DFT results

the 2D heterostructure Bi2Se3/phosphorene was studied in r2SCAN+rVV10 (remark: unreliable, as it has next to no gap), where its binding energy between the layers equals 16.5 meV/Å², its d_interlayer equals 3.38 Å and its interfacial dipole step ΔV equals 0.0241 eV.
Within DFT-r2SCAN, AlC3Hf4 (#194) is found to have a shear modulus of elasticity of 144 GPa and an E of 340 GPa.
Within DFT-r2SCAN, a Mg3Ca electrode on a-HfO2 (remark: a learned potential made the glass; this method failed a lab check: effective work function on HfO₂) is found to have a metal gate effective work function of 3.27 eV.
Within r2SCAN+rVV10 with HSE06 band edges, a LaCu2(10-11) [P6/mmm]/AlN(10-10) [P63mc] Schottky contact (remark: this method failed a lab check: a barrier's change between two metals on one substrate) is found to have an electron barrier height of 2.67 eV and a hole barrier height of 2.98 eV.
Within r2SCAN+rVV10 with HSE06 band edges, a film of BaSnO3(100) [Pm-3m] on Si(110) [Fd-3m], lattice match 2 is found to have a valence-band offset (BaSnO3 minus Si) of -2.47 eV and a conduction-band offset (BaSnO3 minus Si) of -0.998 eV.
Within r2SCAN+rVV10 with HSE06 band edges, a ScSb(100) [Fm-3m]/LiI(100) [Fm-3m] Schottky contact (remark: this method failed a lab check: a barrier's change between two metals on one substrate) is found to have an electron barrier height of 2.26 eV and a hole barrier height of 2.70 eV.
Within DFT-r2SCAN, B5CoTa3 (#38) (remark: the magnetic order is undecided) is found to have a maximum local moment m_max of 0.73 μ_B, a μ_0M_s of 0.00 T, an unsigned degree of spin polarisation at E_F of 0.00 % and an energy advantage of parallel spin alignment over the best alternative arrangement of -3 meV per magnetic atom.
4H-SiC covered by a-P2Ti2O9 was studied in DFT-r2SCAN (remark: a learned potential made the glass), where its insulator density equals 2.40 g cm⁻³ and its insulator ε_∞ equals 2.94.
P42/mnm TiO2(100) on R-3c Ba3W2O9(11-20) was studied in r2SCAN+rVV10 with HSE06 band edges, where its valence-band offset (TiO2 minus Ba3W2O9) equals -0.679 eV and its conduction-band offset (TiO2 minus Ba3W2O9) equals -2.23 eV.
Within DFT-r2SCAN, WSi2/BAs(110) is found to have an interfacial energy of 2.10 J/m2.
DyCu2Si2 (I4/mmm) was studied in DFT-r2SCAN, where its E_form equals -0.64 eV atom⁻¹.
the MgWO4(010) [P2/c]/MgNb2O6(010) [Pbcn] interface was studied in r2SCAN+rVV10, where its work of separation (WoS) equals 1.99 J/m2, its shortest nearest-neighbour distance across the interface equals 2.07 Å and its interface dipole barrier equals -0.961 eV.